Calculated properties

compound & symmetry & functional & MAE/V [MJ/m³] & magnetocrystalline anisotropy (MCA) [meV per magnetic atom] & μ₀H_K [T] & magnetic hardness parameter κ & theoretical limit of the magnetic energy product (BH)_max [kJ/m³] & spin magnetization [T] \\
\hline
Li3SrFeN3 & R-3 & r2SCAN with spin–orbit coupling & 0.68 & 0.39 & 4.5 & 2.46 & 28 & 0.38 \\